DFT results

TiSiC$_2$ [P-4m2]; r²SCAN; calculated energy band gap 0.79 eV
Li$_2$BaCaH$_6$ [Fm-3m]; HSE06@PBE; calculated energy band gap 2.93 eV